DFT results

r²SCAN+rVV10 run on Ni(111) + 6.4 H/nm² (adsorbed on the bare surface), 0.62 nm^2 surface supercell (remark: from a provisional projection) finished: initial-state average ICOHP of the back bonds to Ni left unbroken, for surface Ni that gains 1 added H neighbours = -1.09 eV, avg. ICOHP (Ni–Ni back bonds, intact), after modification, surface Ni bound to 1 added H = -1.03 eV